tetragonal SmB₂C₂ (P4/mbm), (101) facet, 6.1-Å-thick slab
functional: DFT-PBEsol
magnetic moment per atom: 1.17 μ_B/atom

orthorhombic Au₄In₃Sb (Pmm2)
functional: r²SCAN+SOC
density of states within about 0.4 eV of the Fermi energy: 0.324 states/eV per atom

ordered Ta₂W₀.₅Mo₀.₅, (110)-oriented slab, roughly 9 Å in thickness, outermost W sites occupied by Fe
functional: rev-vdW-DF2
WF: 4.71 eV

tetragonal BaFe₂C₂ (I4/mmm)
functional: hybrid DFT (HSE06)
density of states within about 0.4 eV of the Fermi energy: 0.248 states/eV per atom

monoclinic Cd₄ZnS₃Se₂ (Cm)
functional: PET-MAD-S 1.6 (machine-learned potential)
cell volume per atom: 25.3 Å3/atom

orthorhombic UPd₅Al₂ (Fmmm), neutral interstitial hydrogen, 32 atoms per supercell
functional: DFT-PBEsol
maximum displacement of a host atom from its unrelaxed position: 0.113 Å

tetragonal Nb₂MnPd₉ (P4/mmm)
functional: DFT-PBEsol
density of states within about 0.4 eV of the Fermi energy: 0.632 states/eV per atom
spin polarization around the Fermi energy: 3.97 %
largest atomic spin magnetic moment: 4.170 μ_B

rhombohedral Zn₄SSe₂Te (R3m), (11-20) facet, 8.0-Å-thick slab
functional: rev-vdW-DF2
calculated band-gap energy: 1.69 eV

CuAu-type NiPt, silver atom occupying a nickel lattice site, 1-in-16 replacement
functional: DFT-PBEsol
density of states within about 0.4 eV of the Fermi energy: 1.474 states/eV per atom
spin polarization around the Fermi energy: -33.23 %
total spin moment ms of the cell: 15.59 μ_B
largest atomic spin magnetic moment: 0.754 μ_B

CeO₂, (111)-oriented slab, ~9 Å thick
functional: hybrid DFT (HSE06)
electron affinity (EA): 3.64 eV

monoclinic La₂Zn₂In₃ (P2₁/m), neutral indium vacancy (6-fold site), 28 atoms per supercell
functional: r²SCAN+SOC
density of states within about 0.4 eV of the Fermi energy: 0.467 states/eV per atom

monoclinic ordered GeSe₀.₂₅Te₀.₇₅ (Cm), arsenic atom occupying a tellurium lattice site (site 2 of 2), 1-in-9 replacement
functional: DFT (r2SCAN)
cell parameter a: 11.93 Å
lattice constant b: 8.076 Å
c lattice constant: 4.353 Å
mean dopant–neighbour distance over the 6 closest atoms: 2.834 Å
change in cell volume per atom: -3.125 %

Ta2AlC (R3m)
functional: SevenNet-l3i5 (machine-learned potential)
remark: without LO-TO splitting
highest optical phonon frequency at Γ: 620 cm^-1

tetragonal NbMoO₄ (I-4m2), neutral oxygen vacancy (next to 1 Mo and 2 Nb), vs. pure elements, 30 atoms/cell
functional: DFT-PBEsol
E_f: 5.01 eV

cubic Ba₂UMnO₆ (Fm-3m)
functional: r²SCAN0
calculated HOMO-LUMO gap: 2.700 eV
largest atomic spin magnetic moment: 4.126 μ_B

monoclinic Pd₂AuAgSn₄ (P2/m)
functional: mBEEF
density of states within about 0.4 eV of the Fermi energy: 0.351 states/eV per atom

Rb2PoBr6 (Fm-3m), (111) surface, 12.5 Å film
functional: hybrid DFT (HSE06)
mean nearest-neighbor separation: 2.974 Å
height difference between the highest and lowest nuclei in the film: 9.552 Å
smallest interatomic separation: 2.740 Å

InSiTeS₂, two-dimensional structure
functional: PET-OMAD-S (machine-learned potential)
remark: doubtful: the cell and its end members may not have kept one structure
ΔE_mix vs. isostructural 2D InSiTe₃ and 2D InSiS₃: 10.85 meV per atom

NiTa2O6 (P42/mnm), Ag substituting for Ta, 25% Ag
functional: DFT-PBEsol
remark: doubtful: the moment doesn't fit the electron count, so bands are partly filled on this k-mesh
total spin moment ms of the cell: 1.196 μ_B
largest atomic spin magnetic moment: 0.656 μ_B

tetragonal CsRbBr₂F₂ (I4mm), (100) facet, 4.2-Å-thick slab
functional: DFT (r2SCAN)
calculated band-gap energy: 2.77 eV

monoclinic ordered La₂Te₂.₇₅S₀.₂₅ (C2)
functional: MVS
calculated band-gap energy: 1.76 eV

CoPd2Ni5 (R3m), Ag substituting for Ni (site 4 of 5), 20% Ag
functional: DFT (r2SCAN)
density of states within about 0.4 eV of the Fermi energy: 0.959 states/eV per atom
spin polarization around the Fermi energy: -67.67 %
total spin moment ms of the cell: 5.313 μ_B
largest atomic spin magnetic moment: 2.040 μ_B

rhombohedral InBP₂ (R3m), (11-20) facet, 7.3-Å-thick slab
functional: DFT (r2SCAN)
mean nearest-neighbor separation: 2.152 Å
height difference between the highest and lowest nuclei in the film: 6.976 Å
smallest interatomic separation: 1.903 Å

tetragonal CaScPt₂Al (I-4m2), neutral aluminum antisite on the calcium site, 25 atoms per supercell
functional: DFT (r2SCAN)
density of states within about 0.4 eV of the Fermi energy: 0.500 states/eV per atom